{"formula": "(0 1 0)-oriented orthorhombic Bi3AuSe2 surface", "sg": "Cmmm", "xc": "r²SCAN+rVV10", "surface energy σ [J/m²]": 0.2}
{"formula": "NbIr2", "sg": "I41/amd", "case": "(116) surface", "xc": "DFT-r2SCAN", "surface energy σ [J/m²]": 2.5}